Calculated properties

When a neutral B interstitial defect (B$_\text{i}$) in rhombohedral YZr$_3$Al$_8$ (space group #160) (supercell of 36 atoms) is calculated with DFT-LDA, the DOS near E$_F$ (about ±0.4 eV) is 0.435 states/eV per atom.
When Cd incorporated on the In sublattice (Cd$_\text{In}$) in tetragonal Yb$_2$InGe$_2$ (space group #127) (substitution level 1/6) is calculated with r2SCAN+SOC (remark: doubtful: the average over energy may be far from the value at the Fermi level itself, and can even change the other way), the DOS near E$_F$ (about ±0.4 eV) is 3.905 states/eV per atom.
When Ti3Se4 (space group P63/m) is calculated with rMS-RPBEl (remark: doubtful: the average over energy may be far from the value at the Fermi level itself, and can even change the other way), the DOS near E$_F$ (about ±0.4 eV) is 0.577 states/eV per atom.
When InAl5P4Sb2 (space group P3m1) is calculated with r2SCAN meta-GGA, the DOS near E$_F$ (about ±0.4 eV) is 0.082 states/eV per atom.
We ran DFT-LDA on Co incorporated on the Mn sublattice (Co$_\text{Mn}$) in zinc-blende manganese mononitride (substitution level 1/16) (remark: doubtful: the average over energy may be far from the value at the Fermi level itself, and can even change the other way) and found that its DOS near E$_F$ (about ±0.4 eV) is 0.891 states/eV per atom.
When hexagonal NbS (niobium(II) sulfide) (space group #187) is calculated with r2SCAN meta-GGA, the DOS near E$_F$ (about ±0.4 eV) is 0.581 states/eV per atom.
When filled beta-Mn-type Mo$_3$Ni$_2$N is calculated with r2SCAN+SOC, the DOS near E$_F$ (about ±0.4 eV) is 0.607 states/eV per atom.
We ran HSE06 hybrid DFT on a neutral Zn vacancy (V$_\text{Zn}$) (10-fold site) in monoclinic SrAg$_9$Zn$_3$ (space group #12) (supercell of 26 atoms) and found that its DOS near E$_F$ (about ±0.4 eV) is 0.286 states/eV per atom.
We ran DFT (PBEsol) on Ti incorporated on the Cu sublattice (Ti$_\text{Cu}$) in copper(II) molybdate-III (substitution level 1/4) (remark: not the ground state) and found that its DOS near E$_F$ (about ±0.4 eV) is 0.297 states/eV per atom, its spin polarisation near the Fermi level is -44.68 %, its total spin magnetic moment of the cell is 1 μB and its largest single-site spin moment (m$_{max}$) is 0.274 μB.
When a neutral Ta vacancy (V$_\text{Ta}$) in rhombohedral Hf$_2$TaNbC$_4$ (space group #166) (supercell of 32 atoms) is calculated with r2SCAN meta-GGA (remark: doubtful: the average over energy may be far from the value at the Fermi level itself, and can even change the other way), the DOS near E$_F$ (about ±0.4 eV) is 0.267 states/eV per atom.
When Te incorporated on the S sublattice (Te$_\text{S}$) (next to 2 Mo and 1 V) in orthorhombic ZrMo$_2$VS$_8$ (space group #25) (substitution level 1/16) is calculated with r2SCAN+rVV10+SOC, the DOS near E$_F$ (about ±0.4 eV) is 0.508 states/eV per atom.
When a neutral La-on-Sr antisite (next to 1 La, 12 Pt and 3 Sr) in Sr3LaPt8 (space group Cm) (36-atom cell) is calculated with MGGAC, the DOS near E$_F$ (about ±0.4 eV) is 0.563 states/eV per atom.
When Zn incorporated on the Ni sublattice (Zn$_\text{Ni}$) in orthorhombic RuCoNi$_2$Si$_8$ (space group #69) (substitution level 1/4) is calculated with HSE06 hybrid DFT, the DOS near E$_F$ (about ±0.4 eV) is 0.187 states/eV per atom.
We ran HSE06 hybrid DFT on Mo substituting for V in VAgGa (space group P4/nmm) (1 in 8) and found that its DOS near E$_F$ (about ±0.4 eV) is 0.331 states/eV per atom.
When triclinic VHf$_4$TaC$_6$ (space group #1) is calculated with r2SCAN meta-GGA, the DOS near E$_F$ (about ±0.4 eV) is 0.302 states/eV per atom.
We ran r2SCAN meta-GGA on Br2Cl4Cs2Ru (space group I4/mmm, No. 139) (remark: doubtful: the run may have ended in a false, metastable or unconverged electronic or spin state) and found that its DOS near E$_F$ (about ±0.4 eV) is 0.354 states/eV per atom, its spin polarisation near the Fermi level is -99.56 %, its C$_{11}$ is 25.13 GPa, its C$_{12}$ is 4.84 GPa, its C$_{13}$ is 8.83 GPa and its C$_{33}$ is 16.31 GPa.
We ran HISS on rhombohedral Ga$_4$AlAsSb$_4$ (space group #160) and found that its DOS near E$_F$ (about ±0.4 eV) is 0.015 states/eV per atom.
We ran PBEsol+U on W substituting for Ti in ScTiO (space group P4/nmm) (1 in 8) and found that its DOS near E$_F$ (about ±0.4 eV) is 0.739 states/eV per atom.
We ran r2SCAN+D3(BJ)-ATM+SOC on tetragonal Pt$_5$Sn$_2$ (space group #123) and found that its DOS near E$_F$ (about ±0.4 eV) is 0.273 states/eV per atom.
When orthorhombic Mg$_2$Au (space group #62) is calculated with v2-sregTM, the DOS near E$_F$ (about ±0.4 eV) is 0.332 states/eV per atom.
When Y2Al3S6 (space group C2) is calculated with LAK, the DOS near E$_F$ (about ±0.4 eV) is 0.322 states/eV per atom.
When hexagonal Zr$_3$NiLiCuAl$_3$ (space group #190) is calculated with TASK, the DOS near E$_F$ (about ±0.4 eV) is 0.496 states/eV per atom.
We ran optB88-vdW on trigonal Hf$_3$STe$_5$ (space group #156) and found that its DOS near E$_F$ (about ±0.4 eV) is 0.224 states/eV per atom.
When a neutral Pt vacancy (V$_\text{Pt}$) in orthorhombic PtAu$_4$Ag (space group #65) (supercell of 36 atoms) is calculated with HSEsol, the DOS near E$_F$ (about ±0.4 eV) is 0.243 states/eV per atom.
When a neutral C interstitial in NbIr7 (space group Fm-3m) (32-atom cell) is calculated with OFR2, the DOS near E$_F$ (about ±0.4 eV) is 0.736 states/eV per atom.
When orthorhombic CuPSe (space group #62) is calculated with r2SCAN meta-GGA, the DOS near E$_F$ (about ±0.4 eV) is 0.187 states/eV per atom.
We ran HSE03 on a neutral Cu vacancy (V$_\text{Cu}$) in monoclinic Ag$_2$CuAl (space group #10) (supercell of 32 atoms) and found that its DOS near E$_F$ (about ±0.4 eV) is 0.244 states/eV per atom.
We ran HSE12s on Zn incorporated on the Sn sublattice (Zn$_\text{Sn}$) in Cu3Au-type Pt$_3$Sn (doped with 11.1% zinc) and found that its DOS near E$_F$ (about ±0.4 eV) is 0.319 states/eV per atom.
When Pb incorporated on the In sublattice (Pb$_\text{In}$) (12-fold site) in monoclinic ScPdIn$_2$ (space group #12) (substitution level 1/16) is calculated with HISS, the DOS near E$_F$ (about ±0.4 eV) is 0.433 states/eV per atom.
When K incorporated on the La sublattice (K$_\text{La}$) (14-fold site) in tetragonal La$_4$YCu$_5$ (space group #123) (doped with 25% potassium) is calculated with DFT-LDA, the DOS near E$_F$ (about ±0.4 eV) is 0.893 states/eV per atom.
When LaNi8P2 (space group C2/m) is calculated with rMS-RPBEl, the DOS near E$_F$ (about ±0.4 eV) is 0.760 states/eV per atom.
When Sb incorporated on the Ge sublattice (Sb$_\text{Ge}$) (site 2 of 5) in triclinic Ge$_5$Si$_2$C$_9$ (space group #1) (substitution level 1/15) is calculated with r2SCAN meta-GGA, the DOS near E$_F$ (about ±0.4 eV) is 0.152 states/eV per atom.